Formula	Symmetry	Theory	Remark	Result
trigonal Ga₃AsSb₂	P-3m1	PET-MAD-S 1.6 (machine-learned potential)	-	formation energy 0.03 eV/atom
LiICl2	P63/mmc	r²SCAN+D4	-	hole conductivity effective mass (directional harmonic mean) 0.947 m_0
tetragonal Ba₂SH₂	I4/mmm	HSE06 hybrid DFT	-	cell volume per atom 22.8 Å³/atom
RbVBr3	P63/mmc	HSE03	not the ground state	calculated bandgap energy 3.05 eV